monoclinic HfO$_{2}$, hydrogen–strontium defect pair ($\mathrm{H_{i}}$–$\mathrm{Sr_{Hf}}$), μ$_{tot}$(q = -2) = 1 μB, μ$_{tot}$(q = -3) = 0 μB by r²SCAN + one-dimensional multiphonon theory with HSE06 coupling (remark: one charge is never the lowest (negative U); the pair isn't bound at some charges; one vibration describes it poorly; the host also self-traps holes; from an extrapolated curve; other routes probably dominate; near or past the s-wave limit, so it only shows fast capture; depends on where the coupling is taken; such values missed their lab check badly, and real capture can be far faster) => hole trapping cross-section at 300 K, direct multiphonon mechanism, trap charge -3 before capture 1.3e-13 cm²
bixbyite In$_{2}$O$_{3}$, vanadium on the indium site, In site in a shell of 6 O, mean radius 2.19 Å, charge states +1 and 0 with net moments of 1 μB and 2 μB respectively by HISS + one-dimensional multiphonon theory with HSE06 coupling (remark: the carrier changes its orbital on the way; the host also self-traps holes; from an extrapolated curve; other routes probably dominate; such values missed their lab check badly, and real capture can be far faster) => hole trapping cross-section at 300 K, direct multiphonon mechanism, trap charge 0 before capture 5e-20 cm²
GaAs, vacant arsenic site ($\mathrm{Va_{As}}$), μ$_{tot}$(q = 0) = 1 μB, μ$_{tot}$(q = -1) = 0 μB by HSE06 + one-dimensional multiphonon theory (remark: one charge is never the lowest (negative U); one vibration describes it poorly; from an extrapolated curve; other routes probably dominate; near or past the s-wave limit, so it only shows fast capture; such values missed their lab check badly, and real capture can be far faster) => hole trapping cross-section at 300 K, direct multiphonon mechanism, trap charge -1 before capture 1.4e-15 cm², hole trapping cross-section at 150 K, direct multiphonon mechanism, trap charge -1 before capture 4e-16 cm², hole trapping cross-section at 450 K, direct multiphonon mechanism, trap charge -1 before capture 3e-15 cm², C$_{p}$ (300 K, direct multiphonon capture, defect charge q = -1 before capture) 2.1e-08 cm³/s, E$_{a}$ of the hole-capture cross-section σ$_{p}$(T) around 300 K (initial charge state q = -1) 0.05 eV
InGaZnO$_{4}$ (No. 10), vanadium on the gallium site, ordered-cation model, N↑ − N↓ equivalent to 1 μB at q = +1 and 2 μB at q = 0 by r²SCAN + one-dimensional multiphonon theory with HSE06 coupling (remark: the carrier changes its orbital on the way; one charge would lose its carrier to a band; depends on where the coupling is taken; such values missed their lab check badly, and real capture can be far faster) => hole trapping cross-section at 300 K, direct multiphonon mechanism, trap charge 0 before capture 6.7e-20 cm²
diamond-cubic Ge (Fd-3m), Re on Ge's site, net spin 1 μB at charge 0 and 0 μB at charge -1 by HISS + one-dimensional multiphonon theory with HSE06 coupling (remark: other routes probably dominate; such values missed their lab check badly, and real capture can be far faster) => hole trapping cross-section at 300 K, direct multiphonon mechanism, trap charge -1 before capture 1.8e-22 cm²
4H-SiC (No. 186), sulfur on the carbon site ($\mathrm{S_{C}}$), at a hexagonal (h) C lattice site, total spin moment 1 μB in the +1 charge state and 0 μB in the 0 charge state by HISS + one-dimensional multiphonon theory with HSE06 coupling (remark: from an extrapolated curve; near or past the s-wave limit, so it only shows fast capture; such values missed their lab check badly, and real capture can be far faster) => σ$_{n}$ (direct multiphonon, 300 K, q = +1) 3.2e-13 cm²
quartz (SiO$_{2}$) (No. 154), scandium on the silicon site ($\mathrm{Sc_{Si}}$), μ$_{tot}$(q = 0) = 1 μB, μ$_{tot}$(q = -1) = 0 μB by DD-r²SCAN + one-dimensional multiphonon theory with HSE06 coupling (remark: from an extrapolated curve; other routes probably dominate; near or past the s-wave limit, so it only shows fast capture; such values missed their lab check badly, and real capture can be far faster) => hole trapping cross-section at 300 K, direct multiphonon mechanism, trap charge -1 before capture 9.5e-17 cm²
beta-Ga$_{2}$O$_{3}$ (No. 12), hydrogen–vacancy defect pair ($\mathrm{H_{i}}$–$\mathrm{Va_{O}}$), O site in a shell of 3 Ga, mean radius 1.91 Å, charge states +2 and +1 with net moments of 1 μB and 0 μB respectively, the +2 state being metastable by HSE06 + one-dimensional multiphonon theory (remark: one charge is never the lowest (negative U); the pair isn't bound at some charges; other routes probably dominate; such values missed their lab check badly, and real capture can be far faster) => σ$_{n}$ (direct multiphonon, 300 K, q = +2) 2.7e-23 cm², σ$_{n}$ (direct multiphonon, 450 K, q = +2) 9.9e-22 cm², direct multiphonon electron capture coefficient at 300 K for the defect in charge state +2 6e-16 cm³/s, activation energy of the electron capture cross-section near 300 K, charge state +2 0.21 eV
wurtzite GaN (P63mc), Be on Ga's site, net spin 1 μB at charge 0 and 0 μB at charge -1 by DD-r²SCAN + one-dimensional multiphonon theory with HSE06 coupling (remark: this level is far from its measurements; from an extrapolated curve; other routes probably dominate; such values missed their lab check badly, and real capture can be far faster) => hole trapping cross-section at 300 K, direct multiphonon mechanism, trap charge -1 before capture 6.5e-17 cm²
β-Si$_{3}$N$_{4}$, silicon self-interstitial ($\mathrm{Si_{i}}$), μ$_{tot}$(q = 0) = 0 μB, μ$_{tot}$(q = -1) = 1 μB by HISS + one-dimensional multiphonon theory with HSE06 coupling (remark: the spin is unsure; a lower electronic state was found; one vibration describes it poorly; from an extrapolated curve; near or past the s-wave limit, so it only shows fast capture; depends on where the coupling is taken; such values missed their lab check badly, and real capture can be far faster) => σ$_{n}$ (direct multiphonon, 300 K, q = 0) 1.9e-13 cm²
Si, tellurium-vacancy complex ($\mathrm{Va_{Si}}$–$\mathrm{Te_{Si}}$), μ$_{tot}$(q = -1) = 1 μB, μ$_{tot}$(q = -2) = 0 μB by r²SCAN + one-dimensional multiphonon theory with HSE06 coupling (remark: it has rearranged away from the named sites; one vibration describes it poorly; depends on where the coupling is taken; such values missed their lab check badly, and real capture can be far faster) => σ$_{n}$ (direct multiphonon, 300 K, q = -1) 3.8e-20 cm²
m-ZrO$_{2}$, tellurium on the oxygen site ($\mathrm{Te_{O}}$), O site in a shell of 4 Zr, mean radius 2.21 Å, charge states +5 and +4 with net moments of 1 μB and 0 μB respectively, the +5 state being metastable by HSE06 + one-dimensional multiphonon theory (remark: it has rearranged away from the named sites; one charge is never the lowest (negative U); an unsure charge correction; the host also self-traps holes; the repulsion is overstated; such values missed their lab check badly, and real capture can be far faster) => hole trapping cross-section at 300 K, direct multiphonon mechanism, trap charge +4 before capture 4.3e-23 cm², hole trapping cross-section at 450 K, direct multiphonon mechanism, trap charge +4 before capture 5.1e-22 cm², C$_{p}$ (300 K, direct multiphonon capture, defect charge q = +4 before capture) 2.8e-16 cm³/s, E$_{a}$ of the hole-capture cross-section σ$_{p}$(T) around 300 K (initial charge state q = +4) 0.17 eV
zinc blende SiGe, vacancy–boron defect pair ($\mathrm{Va_{Si}}$–$\mathrm{B_{Ge}}$), ordered compound, not a random alloy, M$_{tot}$(q = +1) = 0 μB, M$_{tot}$(q = 0) = 1 μB by DD-r²SCAN + one-dimensional multiphonon theory with HSE06 coupling (remark: the carrier changes its orbital on the way; such values missed their lab check badly, and real capture can be far faster) => hole trapping cross-section at 300 K, direct multiphonon mechanism, trap charge 0 before capture 1.6e-14 cm²
alpha-Al$_{2}$O$_{3}$ (No. 167), cobalt interstitial defect ($\mathrm{Co_{i}}$), μ$_{tot}$(q = +1) = 2 μB, μ$_{tot}$(q = 0) = 1 μB by r²SCAN + one-dimensional multiphonon theory with HSE06 coupling (remark: one charge is never the lowest (negative U); from an extrapolated curve; other routes probably dominate; such values missed their lab check badly, and real capture can be far faster) => σ$_{n}$ (direct multiphonon, 300 K, q = +1) 3.9e-24 cm²
InP, gallium on the phosphorus site ($\mathrm{Ga_{P}}$), μ$_{tot}$(q = +2) = 2 μB, μ$_{tot}$(q = +1) = 3 μB by HSE06 + one-dimensional multiphonon theory (remark: one charge is never the lowest (negative U); the same atoms are lower as another defect; the spin is unsure; from an extrapolated curve; other routes probably dominate; such values missed their lab check badly, and real capture can be far faster) => σ$_{n}$ (direct multiphonon, 300 K, q = +2) 1.3e-16 cm², σ$_{n}$ (direct multiphonon, 150 K, q = +2) 1e-17 cm², σ$_{n}$ (direct multiphonon, 450 K, q = +2) 2.8e-16 cm², direct multiphonon electron capture coefficient at 300 K for the defect in charge state +2 5.4e-09 cm³/s, activation energy of the electron capture cross-section near 300 K, charge state +2 0.06 eV